Calculated properties

According to optB88-vdW, InB3N4 in Amm2 has a mean electron effective mass of 0.31 electron masses.
According to HSE, C2HfNi in #129 (remark: without LO-TO splitting) has a highest zone-center phonon frequency of 1288 cm⁻¹.
At the WC level, AgCd2Sc in #225 shows a density of states within about 0.2 eV of the Fermi level of 0.436 states/eV per atom and a mean Fermi velocity of 5.713 10⁵ m/s.
According to SevenNet-l3i5 (machine-learned potential), WNb6 in I4/mmm has a formation energy of -0.02 eV per atom.
At the r²SCAN+rVV10 level, S10V4Zr in #164 (-2% biaxial strain in the (0001) plane) shows a density of states within about 0.4 eV of the Fermi level of 0.457 states/eV per atom, a spin polarisation near the Fermi level of 74.94 %, a largest spin moment on one atom of 1.187 μB, an energy relative to the unstrained cell of 8.845 meV/atom and a mean in-plane stress, positive in tension of -3.706 GPa.
According to r²SCAN, Cu3K2P2Rb in #166 (+0.75% uniaxial strain along [11-20]) (remark: doubtful) has a mean electron effective mass of 0.41 electron masses.
At the r²SCAN level, Pb2LaBiO6 in C2/m shows a theoretical band gap of 1.89 eV.
At the r²SCAN level, RbAuF6 in R-3 shows a hole mass (harmonic mean over directions) of 4.532 m_e.
According to GGA-PBEsol, BaCoZn3 in #221 has a lattice constant a of 4.683 Å, a density of 6.344 g/cm³ and a mean distance to the nearest neighbour of 2.536 Å.
According to DFT-LDA, AlCuZr in #189 has a density of states within about 0.2 eV of the Fermi level of 0.440 states/eV per atom.
At the r²SCAN+SOC level, Ca8Pd5AuZn2 in Fmm2 (Fmm2 order with 17% unlike pairs) (remark: doubtful: it includes the strain energy of another functional's geometry) shows a formation energy of -0.63 eV per atom.
According to HSE, As2CuZr2 in #194 (remark: without LO-TO splitting) has a highest zone-center phonon frequency of 289 cm⁻¹.
When Ba2NiO6Re (six-layer hexagonal, P3m1) is measured, the ordered moment is 1.6 μB (for Ni, along c, neutron powder diffraction). According to HSE, Ba2NiO6Re in #225 has a density of states within about 0.2 eV of the Fermi level of 0.373 states/eV per atom, a spin polarisation near the Fermi level of 100 % and a largest spin moment on one atom of 1.762 μB.
At the r²SCAN level, KSbSeTe in #160 shows a formation energy of -0.70 eV per atom.
At the WC level, Au2CTa2 in #166 shows a theoretical band gap of 0.00 eV.
At the HISS level, Sr2Se3 in P-1 shows a mean electron effective mass of 0.33 electron masses.
At the SevenNet-0 (machine-learned potential) level, RhRu9 in #187 (remark: without LO-TO splitting) shows a highest zone-center phonon frequency of 248 cm⁻¹.
According to GGA-PBEsol, CdSeTe2Zn2 in #156 has a volume of 27.9 Å³ per atom.
According to revTPSS, InMnNb2 in #123 (-1% biaxial strain in the (001) plane) has a density of states within about 0.2 eV of the Fermi level of 0.730 states/eV per atom and a mean Fermi velocity of 3.647 10⁵ m/s.
According to GGA-PBEsol, CoGeMn in #194 (-2.25% uniaxial strain along [11-20]) has a theoretical band gap of 0.00 eV.
At the HSE level, AsPdYb in #189 (at 4 GPa) (remark: doubtful: the pseudopotential, basis or grid may have caused an error) shows a density of states within about 0.2 eV of the Fermi level of 0.343 states/eV per atom.
At the HSEsol level, CTa6 in #162 shows a theoretical band gap of 0.00 eV.
At the HSE level, Mg3S2Te in #164 (-3% uniaxial strain along [11-20]) shows a volume of 19.8 Å³ per atom.
At the N12 level, Hf2Fe7 in C2/m shows a density of states within about 0.2 eV of the Fermi level of 0.972 states/eV per atom, a spin polarisation near the Fermi level of -31.99 % and a largest spin moment on one atom of 2.185 μB.
According to r²SCAN+SOC, magnesium fluorozirconate in #123 (+2.4% biaxial strain in the (001) plane) has a volume of 17.4 Å³ per atom.
According to r²SCAN+rVV10, C3Si2 in #44 has a formation energy of 0.48 eV per atom.
According to GW (G₀W₀@r²SCAN), cubic perovskite lead hafnium oxide has an onset of strong absorption (10 per μm) of 3.923 eV, a reflectance at 589 nm of 18.29 %, a refractive index at 589 nm of 2.494, an extinction coefficient at 589 nm of 0.000, a refractive index at 193 nm of 2.694 and an extinction coefficient at 193 nm of 1.538.
At the GFN1-xTB (tight binding) level, beryllium telluride in #216 (+2.4% uniaxial strain along [110]) shows an energy relative to the unstrained cell of 5.612 meV/atom and a uniaxial stress, positive in tension of 3.471 GPa.
At the LDA+SOC level, AlMn3Ta2 in #123 (-1.2% biaxial strain in the (110) plane) shows a net magnetic moment of 0.23 μB per atom.
At the LAK level, CsO2Rb in #15 (on the lattice of CsKO2) shows a mean electron effective mass of 1.04 electron masses.
According to GGA-PBEsol, CuPd6 in #148 has an elastic constant C33 of 309.5 GPa, an elastic constant C44 of 46.30 GPa, a Poisson's ratio (Hill average) of 0.377, a longitudinal speed of sound in a polycrystal of 4.790 km/s, a transverse speed of sound in a polycrystal of 2.127 km/s and an elastic Debye temperature of 295.3 K.
At the HSE06+D3(BJ) level, SSe3Te2Ti3 in #156 (remark: doubtful: it includes the strain energy of another functional's geometry) shows a formation energy of -1.15 eV per atom.